Simulation summary

Compound & Space group & Functional & Electron effective mass [m_e] \\
\hline
Ge2N2O & Imm2 & r²SCAN & 0.33 \\